First-principles data

the cyclo-C(CH2CH3)CH2CHCHCHCH adsorption structure on Ru(0001) was studied in rev-vdW-DF2, where its d(C_ads–Ru_surf), shortest equals 2.13 angstrom and its r_max(C–C), adsorbate-internal bonds equals 1.52 angstrom.